| Formula | System | Theory | Remark | Quadrupole coupling C_Q of ¹⁷O [MHz] | Field-gradient asymmetry η |
|---|---|---|---|---|---|
| InGaZnO₄ (amorphous, low density, 4.75 g/cm³) | O atom (bonded to 2 In and 2 Ga; 3.50 Å from the defect) at an O vacancy (charge +2; the missing O was bonded to 3 In; nearest metals In at 2.3 Å, In at 2.5 Å, In at 2.7 Å, Ga at 3.2 Å and Ga at 3.6 Å) | DFT (r2SCAN) | such values missed their lab check; a learned potential made the glass | 3.20 | 0.48 |